First-principles data

Crystal	Symmetry	Case	Functional	Remark	Result
RbTl2TaSe4	I-42m	-	r2SCAN+rVV10	-	Se 4p electron count per atom (filled states) 4.6; VBM-referenced center of mass of the occupied Se 4p partial DOS -1.59 eV
lithium dysprosium tetraphosphate (LiDyP4O12)	C2/c	-	r²SCAN	4f levels left out	linear pressure coefficient of E_g 58.6 meV/GPa; calculated derivative of the band gap with respect to ln V -3.52 eV; calculated hydrostatic deformation potential of the lowest direct gap (dE/d ln V) -3.58 eV; B 60.1 GPa
BPSe4	I222	-	r2SCAN+rVV10	-	linear pressure coefficient of E_g -231 meV/GPa; calculated derivative of the band gap with respect to ln V 3.04 eV; calculated hydrostatic deformation potential of the lowest direct gap (dE/d ln V) 2.24 eV; B 13.2 GPa
RbKZn2BiAs	P3m1	-	r2SCAN+rVV10	-	ε″ (interband, 0.5 eV) 4.4; ε″ (interband, 0.75 eV) 2.9; ε″ (interband, 1 eV) 3.2; ε″ (interband, 1.25 eV) 4.0; ε″ (interband, 1.5 eV) 3.6; ε″ (interband, 2 eV) 4.1
Li2PbCdF8	Cmmm	-	r²SCAN	-	mean Bader charge on lithium atoms 0.92 e; mean Bader charge on lead atoms 2.51 e; mean Bader charge on cadmium atoms 1.51 e; mean Bader charge on fluorine atoms -0.73 e
K3GaSe3	P21/c	-	r2SCAN+rVV10	-	bulk elastic modulus 20 GPa
Sr3Cu2In3	C2/m	-	r²SCAN	-	mean atoms-in-molecules (AIM) basin volume for Sr 21.7 Å3; mean atoms-in-molecules (AIM) basin volume for Cu 21.6 Å3; mean atoms-in-molecules (AIM) basin volume for In 38.8 Å3
Hf2MnFe3	P63/mmc	-	r²SCAN	-	net magnetization 1.2 μB per atom
Rb3LuF6	C2/m	-	r²SCAN	-	energy above the convex hull 9 meV per atom; atomisation energy per atom 4.72 eV per atom; mass density 4.41 g/cm³
Sr2Ir4ZnGe3	P-4m2	193Ir Mössbauer spectrum	r²SCAN	-	average isomer shift relative to Ir metal 0.19 mm/s
Zr3Ni4Bi4	I-42m	-	r²SCAN	-	Zr 4d electron count per atom (filled states) 3.1; VBM-referenced center of mass of the occupied Zr 4d partial DOS -2.17 eV; Ni 3d electron count per atom (filled states) 8.9; VBM-referenced center of mass of the occupied Ni 3d partial DOS -1.86 eV; Bi 6s electron count per atom (filled states) 1.7; VBM-referenced center of mass of the occupied Bi 6s partial DOS -11.21 eV
K3Bi3PuS8	R-3m	-	r2SCAN+rVV10	-	magnitude of e²qQ/h at the Bi site 52.1 MHz; max. NQR freq. (Bi) 8.02 MHz
LaRhAu	Pmma	-	r²SCAN	-	Au 5d electron count per atom (filled states) 9.6; occupied Au 5d band centre relative to E_F -4.71 eV
La3CrWO6S3	P63/m	-	r²SCAN	-	average spin moment per Cr atom including induced moments 3 μ_B
TiRh5Ga2	I4/mmm	-	r²SCAN	-	magnitude of e²qQ/h at the Ga site 12.9 MHz; max. NQR freq. (Ga) 6.43 MHz
Ba2YAg3Bi4	P-4m2	-	r2SCAN+rVV10	-	mean Bader charge on barium atoms 1.29 e; mean Bader charge on yttrium atoms 1.55 e; mean Bader charge on silver atoms -0.35 e; mean Bader charge on bismuth atoms -0.77 e
Ag6TaNbS8	P-4m2	-	r2SCAN+rVV10 shifted to the HSE06 gap	-	RI (long-wavelength limit) 2.31; high-frequency dielectric constant 5.32; refractive index at 589 nm 2.46; long-wavelength Δn 0.001; birefringence (λ = 589 nm) 0.001; direct absorption edge (α = 1 μm⁻¹) 2.95 eV
Li2TlGaO4	I-42m	-	r²SCAN	-	mean Bader charge on lithium atoms 0.89 e; mean Bader charge on thallium atoms 1.47 e; mean Bader charge on gallium atoms 1.88 e; mean Bader charge on oxygen atoms -1.28 e
Mn2HfTe4	C2/m	-	r²SCAN	-	average spin moment per Mn atom including induced moments 4.82 μ_B
Rb3La2YTe6	C2/m	-	r2SCAN+rVV10	-	mean atoms-in-molecules (AIM) basin volume for Rb 30.1 Å3; mean atoms-in-molecules (AIM) basin volume for La 23.8 Å3; mean atoms-in-molecules (AIM) basin volume for Y 17.0 Å3; mean atoms-in-molecules (AIM) basin volume for Te 52.7 Å3
HoCu4Au	F-43m	-	r²SCAN	-	λ_dip (reflectance) 640 nm; reflectance at the local minimum of the reflection spectrum 39 %
SrCuN	C2/c	-	r²SCAN	-	nearest-neighbour bond length d(Cu–N) 1.83 Å; nearest-neighbour bond length d(Sr–N) 2.63 Å
BaSr2SnCl8	Pmmm	-	r2SCAN+rVV10	-	atomic volume 29 Å³ per atom
Ca5In2	Ibam	-	r²SCAN	-	stiffness matrix element C44 23.5 GPa; stiffness matrix element C55 21.1 GPa; stiffness matrix element C66 24.4 GPa
TiTa2V2B6	Cmmm	-	r²SCAN	-	mean Bader charge on titanium atoms 1.54 e; mean Bader charge on tantalum atoms 1.16 e; mean Bader charge on vanadium atoms 1.05 e; mean Bader charge on boron atoms -0.99 e
CaNbSi2O7	C2	-	r²SCAN	-	average spin moment per Nb atom including induced moments 1 μ_B
Ti3VRh2	Cmmm	-	r²SCAN	-	Ti 3d electron count per atom (filled states) 2.8; occupied Ti 3d band centre relative to E_F -2.16 eV; V 3d electron count per atom (filled states) 4.1; occupied V 3d band centre relative to E_F -1.28 eV; Rh 4d electron count per atom (filled states) 8.3; occupied Rh 4d band centre relative to E_F -3.58 eV
Hf2PtCu3	P4mm	-	r²SCAN	metallic, and in good metals electrons carry most of the heat	bulk modulus divided by modulus of rigidity 2.70; v_l 4.27 km s⁻¹; v_t 2.13 km s⁻¹; average acoustic velocity 2.39 km s⁻¹; Debye characteristic temperature 285 K; minimum lattice thermal conductivity κ_min 0.76 W m⁻¹ K⁻¹
Ir2ZnIn2	C2/c	Ir-193 Mossbauer data	r²SCAN	-	Ir Mössbauer shift δ (w.r.t. Ir metal) -0.03 mm/s
TlPb2NpO8	Cmmm	-	r²SCAN	-	mean Bader charge on thallium atoms 1.62 e; mean Bader charge on lead atoms 2.04 e; mean Bader charge on neptunium atoms 2.83 e; mean Bader charge on oxygen atoms -1.06 e
K2ThBr2Cl4	I4/mmm	-	r2SCAN+rVV10 shifted to the HSE06 gap	-	direct absorption edge (α = 1 μm⁻¹) 6.09 eV; calculated absorption edge offset above E_g 0.33 eV; direct absorption edge (α = 10 μm⁻¹) 6.15 eV; absorption coefficient at 589 nm from direct transitions 0.00 per μm; ideal solar cell efficiency for a 0.5 μm thick absorber with direct absorption only 0.0 %
CrFeB	C2/m	-	r²SCAN	-	net magnetization 0.0 μB per atom